Calculated properties

Formula	Symmetry	Theory	Calculated band gap [eV]
In₆AgZnAu₄Y₄Ca₂	Imm2	DFT (PBEsol)	0.00